Task: estimate the r2SCAN result for a Ga atom (neighbours O at 1.82, 1.90, 1.91 and 1.92 Å; nearest metal Ga at 3.04 Å; 1.59 Å from the defect) at an O vacancy (charge +1; the missing O was bonded to 3 Ga; nearest metals Ga at 1.6 Å, Ga at 2.0 Å, Ga at 2.1 Å, Zn at 3.1 Å and Ga at 3.1 Å) in amorphous ternary oxide containing gallium and zinc in a mole ratio of 5 to 1 (remark: not checked against measurements; a learned potential made the glass; this method's Ga and In couplings were 30 to 70% too small in two measured radicals; the isotropic part lacks core polarization; this form is never the stable one in HSE06).
Answer: isotropic ⁶⁹Ga hyperfine coupling 129 MHz, principal ⁶⁹Ga hyperfine value (smallest in size) 118 MHz, principal ⁶⁹Ga hyperfine value (middle in size) 120 MHz and principal ⁶⁹Ga hyperfine value (largest in size) 149 MHz

Q: What does rev-vdW-DF2 give for an ordered monolayer of the phosphonic acid C10H6F17O3P (R-PO(OH)2 → RPO3H* + H*, R = 1H,1H,2H,2H-perfluorodecyl, H* on a surface anion) on bare monoclinic WO3(001) (remark: not checked against measurements; a small difference, which magnifies errors; at one density or more, protons moved, so the layer isn't quite the equation's product)?
A: The reaction energy per added molecule (on going from 1.84 to 3.69 per nm², negative if favourable) is -2.6 eV.

Task: estimate the LAK ΔSCF on r2SCAN geometries result for an In atom (neighbours O at 1.98, 2.05, 2.06, 2.25 and 2.32 Å; nearest metal Zn at 2.91 Å) in a-InGaZnO$_4$ (cooling rate 3 K/ps) (pristine, quenched model 3) (remark: not checked against measurements; a learned potential made the glass).
Answer: core-level In 3d binding-energy shift (relative to its element's mean in the defect-free film) -0.35 eV

Task: estimate the B2GP-PLYP-D3(BJ)//ωB97X-D3(BJ) result for the gas-phase dissociative electron attachment e⁻ + HfCl3(NHMe) → HfCl3⁻ + NHMe (remark: not checked against measurements).
Answer: thermochemical threshold energy at 0 K 3.16 eV

Q: What does HSE06 on r2SCAN geometries give for a Zn atom (bonded to 5 O at 1.99 to 2.13 Å) in amorphous ternary oxide containing gallium and zinc in a mole ratio of 1 to 2 (pristine, quenched model 1) (remark: such values missed their lab check; a learned potential made the glass)?
A: The quadrupole coupling C_Q of ⁶⁷Zn is 14.0 MHz.

Task: estimate the rev-vdW-DF2 result for 1H-NbS$_2$ monolayer, free-standing, with one top-side S point vacancy and one Cs atom (transition state for permeation through the layer).
Answer: height above the sheet's mid-plane -0.88 Å, Bader charge of Cs 0.64 e, Hirshfeld moment of Cs 0.00 μB, net spin moment 0 μB, shortest Cs-S distance 2.84 Å and shortest Cs-Nb distance 3.08 Å

Q: What does r2SCAN+rVV10 give for the reaction Si-O + H2O → Si-OH + H-O of one molecule with one Si-O bond in amorphous MgSiO$_3$ network (post-reaction structure for a 1.62 Å scissile bond chosen as representative, where the attacked silicon had 4 O ligands and the leaving oxygen bound 2 Si at 122° to the bond) (remark: a learned potential made the glass; other bonds change too; the attacked bond doesn't fully break)?
A: The distance from the attacked Si to the leaving O is 1.83 Å, the distance from the attacked Si to the molecule's O is 1.88 Å, the distance from the molecule's O to the transferred H is 2.46 Å and the distance from the leaving O to the transferred H is 1.01 Å.

Task: estimate the ωB97M-V//ωB97X-D3(BJ) result for the gas-phase dissociation AlMe(O2CH) → AlMe + O2CH (remark: not checked against measurements).
Answer: bond dissociation energy at 0 K 4.09 eV

Q: What does RPBE//rev-vdW-DF2 give for the surface reaction Al(CH$_3$)$_2$(ads) + ScBr$_3$(ads) → Al(CH$_3$)$_2$Br(ads) + ScBr$_2$(ads) on Al/Sc-terminated Al$_3$Sc(111) (remark: the saddle is only one stage's, and another may be higher; a lower path, on which other bonds change too, may exist; DFT didn't follow the whole path)?
A: The activation barrier from the separately adsorbed reactants is 1.22 eV.

Q: What does optB88-vdW//rev-vdW-DF2 give for the reaction Al(Cp)* → Al* + (Cp)* on Al-terminated θ-CuAl2(001) precovered with 10.9 Al per nm² (simulation cell of 1.46 nm² in the surface plane) (remark: the same calculation in rev-vdW-DF2 missed its lab check on clean surfaces' barriers; it binds differently on the clean surface; the clean surface's value is doubtful)?
A: The energy of the transition state less that on the clean surface, both relative to the gas is -0.35 eV.

Task: estimate the DD-PBE0 on HSE06 geometries result for a Ge–Cr defect pair (Ge$_{\mathrm{Si}}$–Cr$_{\mathrm{i}}$) in diamond cubic Si (charge +1, spin 5/2, about C2v symmetry, nucleus: Si with 4 Si at 2.33 to 2.35 Å, 4.8 Å from the atom with the most spin, mean of 2 alike) (remark: the isotropic part lacks core polarization).
Answer: isotropic ²⁹Si hyperfine coupling a -3.44 MHz and axial ²⁹Si hyperfine coupling b (A∥ = a + 2b) -0.30 MHz

Task: estimate the r2SCAN result for Zr-Si divacancy in ZrSi [Cmcm] (remark: not checked against measurements).
Answer: migration volume (along a) -3.8 Å³, Vineyard attempt frequency (along a) 130 THz and magnitude of the saddle's imaginary frequency (along a) 2.3 THz